Calculated properties

Formula & Space group & Functional & Result \\
\hline
BaYAuTe3 & P21/m & r2SCAN+rVV10 & electron m* (∥ b) 0.28 m_0; effective electron mass at 7° to the a direction 0.30 m_0; electron effective mass at 7° from c* 1.5 m_0 \\
FrCeZnTe3 & Cmcm & r2SCAN+rVV10 & electron effective mass along a 9.0 m_0; effective electron mass in the c direction 18 m_0 \\
osarsite (OsAsS) & P21/c & DFT-r2SCAN & effective electron mass at 4° to the a direction 0.82 m_0; electron m* (∥ b) 1.7 m_0; electron effective mass at 4° from c* 2.3 m_0 \\
NaCu2O2 & Pnma & DFT-r2SCAN & electron m* (∥ b) 13 m_0; electron effective mass along a 18 m_0; effective electron mass in the c direction 37 m_0 \\